First-principles data

V_O with added F near the a-ZrO2/a-Al2O3 interface, 1.9 Å into the amorphous Al2O3 from interface 1 by DFT-r2SCAN (remark: one site in one model; shallow levels aren't counted) => stable charge q between the valence and conduction band edges of a-ZrO2 1 e